We ran ωB97M-V//ωB97X-D3(BJ) on Cl loss from La(SiH<sub>3</sub>)Cl<sub>2</sub>⁺ to give La(SiH<sub>3</sub>)Cl⁺ in the gas phase (remark: not checked against measurements) and found that its dissociation energy at 0 K is 3.39 eV.
When Cl⁻ production by DEA to gas-phase GaCl<sub>3</sub>(CO) with GaCl<sub>2</sub>(CO) as the neutral fragment is calculated with PBE0-D3(BJ)//ωB97X-D3(BJ) (remark: not checked against measurements), the thermochemical threshold energy at 0 K is 0.69 eV.
We ran transition-state theory with Eckart tunneling on PW6B95-D3(BJ)//ωB97X-D3(BJ) on the gas-phase reaction Si(CH3)3(N(CH3)2) + cyclo[NHSiH2NHSiH2] → Si(CH3)3(NHSiH2NHSiH2N(CH3)2) (second reactant: a molecular model of a silazane ring of two Si; surface modeled: silicon nitride) (remark: not checked against measurements; a structure keeps a stray imaginary mode) and found that its log10 of the rate constant in cm³ molecule⁻¹ s⁻¹ (100 °C, high-pressure limit) is -23.8, its log10 of the rate constant in cm³ molecule⁻¹ s⁻¹ (200 °C, high-pressure limit) is -22.4, its log10 of the rate constant in cm³ molecule⁻¹ s⁻¹ (300 °C, high-pressure limit) is -21.5 and its log10 of the rate constant in cm³ molecule⁻¹ s⁻¹ (400 °C, high-pressure limit) is -20.8.
We ran r2SCAN+rVV10 on Pca2₁ Hf<sub>0.5</sub>Zr<sub>0.5</sub>O<sub>2</sub> with 6.25% Ti on the cation sites (stress-free, single Hf<sub>15</sub>Zr<sub>15</sub>Ti<sub>2</sub>O<sub>64</sub> special quasirandom structure, lowest-barrier path found without constraints for polarization reversal in 32 formula units) and found that its volume per cation site (at the transition state) is 33.42 Å³ and its calculated band gap (at the transition state) is 3.66 eV.
When Pca2_1 HfO<sub>2</sub>:(Gd,Ce) with 6.25% Gd and 3.12% Ce on the cation sublattice and 1.56% charge-compensating V_O on the O sublattice (no applied stress, one SQS realization with cell contents Hf<sub>29</sub>Gd<sub>2</sub>CeO<sub>63</sub>) is calculated with r2SCAN+rVV10 (remark: not checked against measurements), the Hill bulk modulus is 217 GPa and the Hill shear modulus is 107 GPa.
When 3C-SiC (F-43m) with Al on 3.12% of the Si sites (1.5×10²¹ cm⁻³) (periodic array of neutral dopants, at the undoped r2SCAN lattice, no spin-orbit coupling) is calculated with LAK on r2SCAN geometries (remark: not checked against measurements), the Fermi level below the valence band edge (undoped host with as many holes in jellium) is 0.162 eV.
When heavily doped SiGe (F-43m) with 3.7% substitution of Ge by Sb ([Sb] = 8.7×10²⁰ cm⁻³) (chemically ordered alloy, periodic neutral impurities, r2SCAN lattice of the undoped host, spin-orbit coupling neglected) is calculated with LAK on r2SCAN geometries (remark: not checked against measurements), the Fermi level above the conduction band edge (undoped host with as many electrons in rigid bands) is 0.252 eV and the density of states at the Fermi level (undoped host with as many electrons in rigid bands) is 5.5e+21 per eV per cm³.
When a Mo atom (in Cl4Mo; bonded to 4 Cl, and to Si of the surface) of reacted MoCl5 (split into Cl4Mo (on Ni and Si) and Cl (on Si)) on clean (010) face of orthorhombic NiSi (Pnma, shortest axis b) (adsorbed at a surface density of 0.89 × 10¹⁴ per cm²) is calculated with r2SCAN ΔSCF on r2SCAN+rVV10 geometries (remark: its lab check passed, but had no case like this; the thin slab distorts; the surface is metastable, as it has a lower form; its calibration, in a metal, may not carry over; other products may be lower; about the mean of a spin-split line; less sure for a transition metal in a compound), the core-level Mo 3d5/2 binding energy (from the Fermi level, calibrated to one measured line) is 228.05 eV.
When the reaction AlCl3* → Al vacancy + AlCl3(g) at a top Al atom (originally bonded to 5 F) on α-AlF<sub>3</sub>(11-20) (simulation cell with a 1.39 nm² cross-section parallel to the surface) is calculated with HSE06-D3(BJ)//r2SCAN+rVV10 (remark: not checked against measurements; a state may be metastable), the desorption energy of the etch product is 2.62 eV.
We ran ωB97M-V//ωB97X-D3(BJ) on gaseous TiCp(NH2)3 (name: triamido(cyclopentadienyl)titanium) and found that its Ti 3d share of the extra electron's orbital in the relaxed anion is 86 %, its H 1s share of the extra electron's orbital in the relaxed anion is 5 %, its share of the extra electron's orbital in the relaxed anion that lies outside the free atoms' occupied shells is 5 % and its root-mean-square radius of the extra electron's orbital in the relaxed anion is 1.2 Å.
We ran r2SCAN+rVV10 on RuO4 adsorbed on a full inhibitor layer of diethyl sulfide (bound by Et2S → C4H9S* + ½ H2; 2.7 per nm²), less one molecule per cell, on clean Cu(111) (cell footprint 1.48 nm²) (remark: not checked against measurements) and found that its molecular adsorption energy (negative if bound) is -4.00 eV.
We ran ωB97M-V//ωB97X-D3(BJ) on gaseous SiMeBr2 (name: dibromo(methyl)silicon) and found that its change in the cation's energy on relaxing from the neutral's geometry is -1.12 eV and its change in the anion's energy on relaxing from the neutral's geometry is -0.91 eV.
When a surface O atom (bonded to H and 2 Hf; 0.3 Å below the adsorbate-free surface's top heavy atom) beside intact adsorbed SF6 on hydroxylated monoclinic HfO<sub>2</sub>(-111) surface (2.3 terminal OH/nm², 2.3 bridging OH/nm²) (adsorbed at a surface density of 0.76 × 10¹⁴ per cm²) is calculated with r2SCAN ΔSCF on r2SCAN+rVV10 geometries (remark: its lab check passed, but had no case like this), the core-level O 1s binding energy (from the vacuum level of the adsorbate-free surface, calibrated to one measured line) is 536.31 eV, the core-level O 1s binding-energy shift (relative to the substrate's own line) is 1.11 eV, the initial-state part of the O 1s shift (relative to the substrate's own line) is 0.15 eV and the final-state (screening) part of the O 1s shift (relative to the substrate's own line) is 0.96 eV.
When the reaction AlH(CH3)I* → AlHI* + CH3* on Al-terminated γ-TiAl(110) is calculated with RPBE//rev-vdW-DF2 (remark: this method puts whole depositions too far uphill), the reaction energy (each species adsorbed separately) is 0.27 eV.
When layered hexagonal (held flat) ZnO with In on 4.17% of the cation sites and compensating vacancies on 2.08% of the cation sites (stress-free, one quasi-random Zn45In2O48 cell) is calculated with r²SCAN (remark: not checked against measurements), the energy relative to the wurtzite phase is 93.5 meV per formula unit.
When 2,2,6,6-tetramethyl-3,5-heptanedione (enol) adsorbed on bare TiN(100) (adsorbed without dissociation, 0.56/nm²) is calculated with vdW-DF2 (remark: the same calculation in r2SCAN+rVV10 missed its lab check), the adsorption energy (negative if bound) is -1.55 eV.
We ran PBE0-D3(BJ)//ωB97X-D3(BJ) on the gas-phase ion-pair formation e⁻ + ZrF4(NMe3) → ZrF4⁻ + NMe3⁺ + e⁻ (remark: not checked against measurements) and found that its thermochemical threshold energy at 0 K is 8.09 eV.
When an In atom (bonded to 6 O; 2.60 Å from the defect) at interstitial H (charge +1; as a hydroxyl; nearest metals In at 2.6 Å, In at 2.6 Å, In at 2.8 Å, In at 2.9 Å and In at 3.1 Å) in amorphous indium gallium zinc oxide with an atomic ratio of In:Ga:Zn = 3:1:1 is calculated with r²SCAN (remark: not checked against measurements; a learned potential made the glass; without the cell's charged background, about 0.2 eV higher per unit of positive charge; with the core hole its sign may differ), the initial-state In 1s binding-energy shift (relative to its element's mean in the defect-free film) is 0.34 eV and the initial-state In 1s binding-energy shift (relative to the same atom without the defect) is 0.29 eV.
We ran r2SCAN with HSE06 band edges on interstitial Mo in monoclinic ZrO2 (space group P21/c) (remark: a lower state may be missing; less sure for a partly filled d or f shell; the host's gap may be too narrow) and found that its transition level above valence band (+2/+1) is 3.38 eV, its transition level below conduction band (+2/+1) is 1.83 eV, its transition level above valence band (+1/0) is 4.10 eV and its transition level below conduction band (+1/0) is 1.10 eV.
When one Mn atom on free-standing monolayer 1T-PtSe2 with two Se vacancies, one in each face and as close as they can be (where it lands) is calculated with r2SCAN+rVV10 (remark: this method missed its lab check), the distance from the sheet's mid-plane is 1.27 Å.
We ran HSE06 on a P dopant on a Sc site in C-type Sc<sub>2</sub>O<sub>3</sub> (Wyckoff 8a site with 6 O neighbours, mean distance 2.12 Å, chemical potentials set to the elemental phases) (remark: a hybrid suits this metal reservoir poorly; not checked against measurements) and found that its formation energy with Fermi level in mid gap is 5.76 eV, its most stable charge with Fermi level in mid gap is 2 e, its formation energy with Fermi level at valence band top (charge +2) is 0.05 eV and its formation energy with Fermi level at valence band top (charge 0) is 7.17 eV.
We ran transition-state theory on r2SCAN+rVV10 on the reaction Ru(EtCp)2 → C14H17Ru* + H* (by C-H scission; Ru(EtCp)2 = bis(ethylcyclopentadienyl)ruthenium) at a full inhibitor layer of ethanol (bound by EtOH → C2H5O* + ½ H2; 5.9 per nm²), less one molecule per cell, on bare Mo(110) (1.54 nm² cell, gas at 10 Pa) (remark: not checked against measurements; the reference layer relaxed to a lower form; with estimated vibrations) and found that its Arrhenius activation energy of the reaction from the adsorbed state (250 °C) is 0.88 eV, its log10 of the prefactor of the reaction from the adsorbed state in s⁻¹ (250 °C) is 12.9, its log10 of the rate constant of the reaction from the adsorbed state in s⁻¹ (250 °C) is 4.4, its log10 of the reverse rate constant in s⁻¹ (250 °C) is 0.8 and its log10 of the reaction probability per collision (250 °C) is -7.9.
When tetragonal (P42/nmc) Hf<sub>0.25</sub>Zr<sub>0.75</sub>O<sub>2</sub> with uncompensated O vacancies on 1.56% of the O sites (no applied stress, one SQS realization with cell contents Zr<sub>24</sub>Hf<sub>8</sub>O<sub>63</sub>) is calculated with LDA (remark: the same calculation in r2SCAN+rVV10 missed its lab check), the energy relative to the polar Pca21 phase is 22.7 meV per formula unit.
When substitutional Cl on the O site in amorphous In-Zn-O (In:Zn = 1:2) is calculated with HISS (remark: a learned potential made the glass; not checked against measurements; some of its traps are shallow in r2SCAN, and may ionise in a larger cell), the standard deviation over sites of the transition level (+1/-1) is 0.50 eV.
When an O atom (bonded to 3 In and 1 Zn; 3.48 Å from the defect) at interstitial H (charge +1; as a hydroxyl; nearest metals In at 2.6 Å, Zn at 2.7 Å, In at 2.7 Å, In at 2.7 Å and In at 2.8 Å) in amorphous indium gallium zinc oxide with an atomic ratio of In:Ga:Zn = 2:1:2 is calculated with r²SCAN (remark: such values missed their lab check; a learned potential made the glass), the quadrupole coupling C_Q of ¹⁷O is -2.58 MHz and the field-gradient asymmetry η is 0.29.
We ran CCSD(T)//PBE0-D3(BJ) on the gas-phase reaction SeH(OEt) → SeH + OEt (remark: not checked against measurements) and found that its bond dissociation enthalpy at 298 K is 217.0 kJ/mol.
We ran transition-state theory on r2SCAN+rVV10 on the reaction Ru(C6H6)(chd) → Ru(C6H6)* + chd (Ru(C6H6)(chd) = (benzene)(1,3-cyclohexadiene)ruthenium) on AlN(0001) with 75% of the surface Al atoms bearing NH<sub>2</sub> and 25% bearing NH<sub>3</sub> (cell footprint 1.00 nm², gas pressure set to 10 Pa) (remark: not checked against measurements; the polar slab has an unscreened field) and found that its Arrhenius activation energy of desorption of the gaseous product (250 °C) is 0.56 eV, its log10 of the prefactor of desorption of the gaseous product in s⁻¹ (250 °C) is 16.3 and its log10 of the rate constant of desorption of the gaseous product in s⁻¹ (250 °C) is 10.9.
We ran transition-state theory on HSE06-D3(BJ)//r2SCAN+rVV10 on AsH3 adsorbed on clean silicon (100) surface with p(2×2) ordering of buckled dimers (cell footprint 1.18 nm²) (remark: not checked against measurements) and found that its Arrhenius activation energy of molecular desorption (250 °C) is 1.08 eV, its log10 of the rate constant of molecular desorption in s⁻¹ (150 °C) is 2.7, its log10 of the rate constant of molecular desorption in s⁻¹ (250 °C) is 5.1, its log10 of the rate constant of molecular desorption in s⁻¹ (350 °C) is 6.8 and its log10 of the rate constant of molecular desorption in s⁻¹ (450 °C) is 8.0.
When the NH<sub>3</sub> adsorbate on Ru(0001) is calculated with detailed balance with unit sticking on r2SCAN+rVV10//rev-vdW-DF2 (remark: the same calculation in rev-vdW-DF2 missed its lab check on binding energies), the log10 of the desorption rate constant in s⁻¹ (200 °C) is 2.4, the log10 of the desorption rate constant in s⁻¹ (300 °C) is 4.6 and the log10 of the desorption rate constant in s⁻¹ (400 °C) is 6.1.
When the reaction AlH(CH3)2Cl* + CoCl* → AlH(CH3)Cl* + Co(CH3)Cl* on Al/Co-terminated CoAl(110) is calculated with RPBE//rev-vdW-DF2 (remark: this method puts whole depositions too far uphill; the program warned about an electronic state), the reaction energy (each species adsorbed separately) is 0.05 eV.
We ran binary-encounter-Bethe (BEB) theory on Hartree-Fock orbitals with an ωB97M-V threshold on gaseous Se(SiMe3)Cl (name: chloro(trimethylsilyl)selenium) (remark: not checked against measurements) and found that its peak total electron-impact ionization cross section is 18.9 Å² and its electron energy at the peak of the ionization cross section is 68 eV.
We ran LAK on CrB-type VB (remark: not checked against measurements) and found that its ballistic conductance per area (across the (001) plane) is 0.597 ×10¹⁵ S/m², its ballistic conductance per area (across the (100) plane) is 0.464 ×10¹⁵ S/m², its ballistic conductance per area (across the (010) plane) is 0.587 ×10¹⁵ S/m², its ballistic conductance per area (across the (110) plane) is 0.481 ×10¹⁵ S/m², its ballistic conductance per area (across the (101) plane) is 0.528 ×10¹⁵ S/m² and its ballistic conductance per area (across the (011) plane) is 0.598 ×10¹⁵ S/m².